Computed values

DFT (r2SCAN) predicts that tetragonal Ca2LaCuF8 (I4/mmm) has a net magnetic moment of 0.00 μB per atom.

DFT (r2SCAN) gives rhombohedral Y2NS (R-3m) a net magnetic moment of 0.00 μB per atom.

r2SCAN+U predicts that rhombohedral Li4CrCl6F (R3m) has a net magnetic moment of 0.00 μB per atom.

DFT (r2SCAN) predicts that cubic Pd6AuTe (Fm-3m) has a net magnetic moment of 0.00 μB per atom.